Calculated properties

r2SCAN+U gives tetragonal spinel magnesium manganite (element: Mg) an E_hull after complete Mg extraction of 67 meV/atom.

r2SCAN+U gives magnesium manganese silicate olivine (element: Mg) an E_hull after complete Mg extraction of 209 meV/atom.